With DFT (PBEsol), we obtain for SrTiPt2Al [I-4m2] a volume of 19.8 A^3/atom.

Calculations on Sc4SnN2S [P-6m2] with hybrid DFT (HSE06) yield a volume of 15.5 A^3/atom.

With hybrid DFT (HSE06), we obtain for SrAgCuGe2 [I-4m2, #119] a volume of 20.3 A^3/atom.

With DFT (PBEsol), we obtain for Cu2CdGeS2Se2 [Fmm2, #42] (-1.2% isotropic strain within the (001) plane) a volume of 20.7 A^3/atom.

With SevenNet-0 (machine-learned potential), we obtain for CaScCu2Pb2 [P-3m1] (+1.5% biaxial strain in the (0001) plane) a volume of 22.9 A^3/atom.

With MACE-MPA-0 (machine-learned potential), we obtain for CsLaO2 [P63/mmc] a volume of 21.7 A^3/atom.

Calculations on Hf2PdSb3 [P-4m2, #115] with HISS yield a volume of 21.9 A^3/atom.

With DFT (PBEsol), we obtain for Rb3OI [Pm-3m, #221] a volume of 33.9 A^3/atom.